First-principles data

Ca<sub>5</sub>Nb<sub>4</sub>O<sub>15</sub> (No. 164), electron transport by HSE06 + spin-orbit coupling -> Seebeck coefficient at 900 K (doping 1e+18 per cm³) -792 μV/K, Seebeck coefficient at 900 K (doping 1e+19 per cm³) -593 μV/K, Seebeck coefficient at 900 K (doping 1e+20 per cm³) -396 μV/K, Seebeck coefficient at 900 K (doping 1e+21 per cm³) -199 μV/K
vacancy-ordered double perovskite Cs2TeBr6 (Fm-3m), electrons by r²SCAN + spin-orbit coupling -> Seebeck coefficient at 900 K (doping 1e+18 per cm³) -656 μV/K, Seebeck coefficient at 900 K (doping 1e+19 per cm³) -458 μV/K, Seebeck coefficient at 900 K (doping 1e+20 per cm³) -262 μV/K, Seebeck coefficient at 900 K (doping 1e+21 per cm³) -83 μV/K
BaNb<sub>2</sub>O<sub>4</sub> (No. 57), electron transport by r²SCAN + spin-orbit coupling (remark: The undoped crystal's own electrons and holes change the coefficient by 10 μV/K or more up to 10¹⁸ per cm³ at 900 K, and the second set's often at heavier doping and lower temperature too. Those values hang on the gap, and on giving electrons and holes the same relaxation time. r2SCAN usually makes a gap too narrow. HSE06 gives these bands a gap of 1.46 eV) -> Seebeck coefficient at 900 K (doping 1e+18 per cm³) -325 μV/K, Seebeck coefficient at 900 K (doping 1e+19 per cm³) -563 μV/K, Seebeck coefficient at 900 K (doping 1e+20 per cm³) -374 μV/K, Seebeck coefficient at 900 K (doping 1e+21 per cm³) -178 μV/K
SrTi<sub>2</sub>O<sub>5</sub> (No. 5), electron transport by HSE06 + spin-orbit coupling -> Seebeck coefficient at 900 K (doping 1e+18 per cm³) -650 μV/K, Seebeck coefficient at 900 K (doping 1e+19 per cm³) -452 μV/K, Seebeck coefficient at 900 K (doping 1e+20 per cm³) -258 μV/K, Seebeck coefficient at 900 K (doping 1e+21 per cm³) -96 μV/K
Bi<sub>6</sub>GeTe<sub>10</sub> (No. 166), electron transport by HSE06 + spin-orbit coupling -> Seebeck coefficient at 900 K (doping 1e+18 per cm³) -13 μV/K, Seebeck coefficient at 900 K (doping 1e+19 per cm³) -39 μV/K, Seebeck coefficient at 900 K (doping 1e+20 per cm³) -114 μV/K
half-Heusler FeZrTe, electron transport by HSE06 + spin-orbit coupling -> Seebeck coefficient at 900 K (doping 1e+18 per cm³) -831 μV/K, Seebeck coefficient at 900 K (doping 1e+19 per cm³) -633 μV/K, Seebeck coefficient at 900 K (doping 1e+20 per cm³) -436 μV/K, Seebeck coefficient at 900 K (doping 1e+21 per cm³) -246 μV/K
Ga<sub>2</sub>SiS (No. 122), p-type transport by r²SCAN + spin-orbit coupling -> Seebeck coefficient at 900 K (doping 1e+18 per cm³) 772 μV/K, Seebeck coefficient at 900 K (doping 1e+19 per cm³) 574 μV/K, Seebeck coefficient at 900 K (doping 1e+20 per cm³) 376 μV/K, Seebeck coefficient at 900 K (doping 1e+21 per cm³) 183 μV/K
BiNbO4 (I41/a), electrons by HSE06 + spin-orbit coupling -> Seebeck coefficient at 900 K (doping 1e+18 per cm³) -843 μV/K, Seebeck coefficient at 900 K (doping 1e+19 per cm³) -644 μV/K, Seebeck coefficient at 900 K (doping 1e+20 per cm³) -446 μV/K, Seebeck coefficient at 900 K (doping 1e+21 per cm³) -247 μV/K